We ran WC on GeSi3O8 (P312) (remark: doubtful: it includes the strain energy of another functional's geometry) and found that its energy relative to the ordered P3 structure is 0.301 meV per atom.